First-principles data

Formula	System	Method	Remark	Result
SiMe3(OEt) adsorbed on Si(100)-(2×1), with one Cl on each dimer atom	coverage 0.85 per nm², intact	rev-vdW-DF2//r2SCAN+rVV10	not checked against measurements	E$_{slab}$+ads − E$_{slab}$ − E$_{ads}$,free -0.38 eV
BiMe3 adsorbed on α-cristobalite SiO2(101) with 4.9 single silanols per nm²	molecularly adsorbed at 0.61 per nm²	rev-vdW-DF2//r2SCAN+rVV10	the same calculation in r2SCAN+rVV10 missed its lab check	E$_{slab}$+ads − E$_{slab}$ − E$_{ads}$,free -0.40 eV
Hf(NMe2)4 adsorbed on hydroxylated monoclinic HfO2(001), with 7.6 bridging OH per nm²	molecularly adsorbed at 0.95 per nm²	RPA@PBEsol//r2SCAN+rVV10	not checked against measurements; at best metastable, as a reacted form is lower in r2SCAN+rVV10	E$_{slab}$+ads − E$_{slab}$ − E$_{ads}$,free -2.12 eV
SiH2Cl2 adsorbed on bare α-Al2O3(0001)	coverage 0.73 per nm², intact	RPA+rSE@PBEsol//r2SCAN+rVV10	not checked against measurements; at best metastable, as a reacted form is lower in r2SCAN+rVV10	E$_{slab}$+ads − E$_{slab}$ − E$_{ads}$,free -0.89 eV
H$_2$O(ads) on Si-terminated t-MoSi$_2$(112) (O precoverage = 12.1 nm⁻²)	slab cell with a surface area of 1.24 nm²	optB88-vdW//rev-vdW-DF2	the same calculation in rev-vdW-DF2 missed its lab check on clean surfaces; the surface itself rearranges; the layer has a lower arrangement that the search missed; may include a further rebuilding of the surface	chemisorption or physisorption energy (negative if bound) -1.32 eV; coverage-induced change in adsorption energy from the clean surface (positive if weaker) -0.90 eV
C$_2$H$_2$ on Ir(111) with 7.8 preadsorbed CH per nm²	slab cell with a surface area of 1.03 nm²	r2SCAN+rVV10//rev-vdW-DF2	the same calculation in rev-vdW-DF2 missed its lab check on clean surfaces	chemisorption or physisorption energy (negative if bound) -2.56 eV; coverage-induced change in adsorption energy from the clean surface (positive if weaker) 0.82 eV
Ru(MeCp)2 adsorbed on Ru(0001)	-	r2SCAN+rVV10//rev-vdW-DF2	the same calculation in rev-vdW-DF2 missed its lab check	chemisorption or physisorption energy (negative if bound) -1.64 eV; formation energy E$_f$ with respect to solid ruthenium and gaseous CH$_4$ and H$_2$ 12.80 eV
C2H4 adsorbed on β-Si3N4(0001) with 6.0 F and 6.0 NH per nm²	coverage 0.67 per nm², intact	RPBE-D3//r2SCAN+rVV10	not checked against measurements	E$_{slab}$+ads − E$_{slab}$ − E$_{ads}$,free -0.28 eV
hexafluorobutadiene adsorbed on a free monolayer of MoS2	coverage 0.72 per nm², intact	r2SCAN+rVV10	not checked against measurements	E$_{slab}$+ads − E$_{slab}$ − E$_{ads}$,free -0.46 eV
surface-bound TaCl$_3$ on silicon-terminated TaSi$_2$(10$\bar{1}$2)	-	RPBE//rev-vdW-DF2	the same calculation in rev-vdW-DF2 missed its lab check; the surface itself rearranges; may be bound too weakly, as this method favours another spin	chemisorption or physisorption energy (negative if bound) -2.97 eV; formation energy E$_f$ with respect to solid tantalum and gaseous HCl and H$_2$ -3.16 eV
Mo((CH3)3CN)2(N(CH3)2)2 adsorbed on Mo(110)	-	RPBE//rev-vdW-DF2	the same calculation in rev-vdW-DF2 missed its lab check	chemisorption or physisorption energy (negative if bound) -0.43 eV; formation energy referenced to solid Mo and gas-phase CH$_4$, NH$_3$ and H$_2$ 12.55 eV